Simulation summary

Task: estimate the optB88-vdW result for Cs2KLaCl6 [Fm-3m].
Answer: computed minimum direct energy gap 5.028 eV

Q: What does GGA-PBEsol give for Cs2ZrCl4Br2 [C2/m]?
A: The B_0 is 12 GPa.

Q: What does optB86b-vdW give for Au3Sn6BiSb2 [C2/m] (-1.5% uniaxial strain along [001])?
A: The DOS near E_F (about ±0.4 eV) is 0.467 states/eV per atom.

Task: estimate the r²SCAN result for Y3LuZn2In2 [I4mm].
Answer: DOS near E_F (about ±0.4 eV) 0.573 states/eV per atom, highest phonon frequency at q = 0 for the cell used in the calculation 182.1 cm-1 and formation energy referenced to the P4/mmm phases of Y2ZnIn and Lu2ZnIn 1.133 meV atom⁻¹

Task: estimate the PET-OMAD-S (machine-learned potential) result for RhCu2Al [P4/mmm] (remark: without LO-TO splitting).
Answer: top zone-centre optical mode 305 cm-1

Task: estimate the r²SCAN result for LiMgPtSb [F-43m].
Answer: volume 17.0 Å^3/atom

Task: estimate the HSE result for ZrZnGa2 [P4/mmm].
Answer: DOS near E_F (about ±0.2 eV) 0.223 states/eV per atom, average band velocity magnitude at E_F 9.574 10⁵ m/s, modulus of rigidity (Hill average) 73.21 GPa, E_VRH 179.3 GPa, elastic stiffness c11 203.3 GPa and elastic stiffness c12 56.78 GPa

Q: What does DFT-LDA give for Sn2Hg4Se5Te [P3m1] (remark: doubtful: it includes the strain energy of another functional's geometry)?
A: The formation energy is -0.12 eV atom⁻¹.

Q: What does PET-MAD-S 1.6 (machine-learned potential) give for LaTeF [R-3m]?
A: The average κ_L at 300 K is 2.212 W m-1 K-1, the lattice contribution to the thermal conductivity normal to the c axis at 300 K is 2.313 W m-1 K-1, the c-axis component of the lattice thermal conductivity tensor at 300 K is 2.013 W m-1 K-1 and the directionally averaged lattice thermal conductivity at 300 K without isotope scattering is 2.223 W m-1 K-1.

Q: What does SevenNet-l3i5 (machine-learned potential) give for RbAg2YCl6 [R-3]?
A: The volume is 33.1 Å^3/atom.

Q: What does GGA-PBEsol give for Sc4Bi3SbSe4 [I4mm]?
A: The B_0 is 56 GPa.

Q: What does WC give for MoNi2Ga [P4/mmm] (remark: doubtful)?
A: The average band velocity magnitude at E_F is 3.392 10⁵ m/s.

Task: estimate the LDA (VWN) result for Cs2La2SSe3 [P3m1].
Answer: electron effective mass 0.62 mₑ

Task: estimate the GGA-PBEsol result for KTlTeSe4 [Cm] (under biaxial strain of +2.4% in the (001) plane).
Answer: strain energy E_s 3.722 meV atom⁻¹ and mean biaxial stress (tension positive) 0.819 GPa

Q: What does GGA-PBEsol give for KLaTl2I6 [R3]?
A: The harmonic mean of the directional hole effective masses is 0.919 mₑ, the modulus of rigidity (Hill average) is 2.45 GPa, the E_VRH is 6.85 GPa, the elastic stiffness c11 is 17.24 GPa and the elastic stiffness c12 is 13.54 GPa.

Task: estimate the WC result for BaMg2O3 [Immm].
Answer: computed minimum direct energy gap 3.311 eV

Task: estimate the GGA-PBEsol result for In3Ga2Al2P7 [R3m].
Answer: harmonic mean of the directional hole effective masses 0.229 mₑ, modulus of rigidity (Hill average) 40.07 GPa, E_VRH 102.3 GPa, elastic stiffness c11 135.3 GPa and elastic stiffness c12 48.44 GPa

Q: What does GGA-PBEsol give for ordered K0.5Na1.5S [P-4m2] (remark: without LO-TO splitting)?
A: The top zone-centre optical mode is 222 cm-1.

Q: What does r²SCAN give for TaNbCu3Al3 [P4mm]?
A: The volume is 14.6 Å^3/atom.

Q: What does SevenNet-0 (machine-learned potential) give for VWIr2 [Cmmm]?
A: The volume is 14.7 Å^3/atom.

Q: What does r²SCAN give for Cu2In [Cmcm]?
A: The lattice parameter a is 8.804 Å, the lattice constant b is 4.741 Å, the cell length c is 4.305 Å, the ρ is 8.943 g cm⁻³, the average nearest-neighbour interatomic distance is 2.581 Å and the shortest In–neighbor distance in the first coordination shell is 2.697 Å.

Q: What does HSEsol give for MnNi3Ga2 [P-3m1] (ε_biax = +1.5% in the (0001) plane, all other strains zero)?
A: The DOS near E_F (about ±0.2 eV) is 0.360 states/eV per atom, the spin polarization around the Fermi energy is -37.08 %, the largest atomic spin magnetic moment is 4.153 Bohr magnetons, the strain energy E_s is 6.249 meV atom⁻¹ and the mean biaxial stress (tension positive) is 5.601 GPa.

Task: estimate the TPSSh result for Ru4Al3In9 [P1] (+1.2% biaxial strain in the (001) plane).
Answer: computed energy band gap 0.29 eV

Q: What does GGA-PBEsol give for AuAgIn [P4/nmm]?
A: The ρλ product along [001] is 12.36 10⁻¹⁶ Ω m².